C [Fd-3m], S on C's site next to S on C's site, charge +1, spin 1/2, about C2h symmetry, nucleus: C with 4 C at 1.53 to 1.57 Å, 2.55 Å from the atom with the most spin, mean of 4 alike | r2SCAN on HSE06 geometries | net unpaired spin inside the atomic Voronoi polyhedron 0.004 electrons